With B3PW91, we obtain for Si₃Ge₅ in R3m, no. 160 a calculated Eg^dir of 1.661 eV. Calculations on AgSnTlS₃ in Cmcm, no. 63 ((001) biaxial strain, ε = -1.6%) with PBEsol (remark: doubtful) yield an extinction coefficient at 589 nm of 1.794.